Calculated properties

monoclinic Y$_{2}$Co$_{2}$Ga (No. 12) / GGA-PBEsol / a-axis length: 3.702 Å / b lattice parameter: 12.85 Å / c: 3.847 Å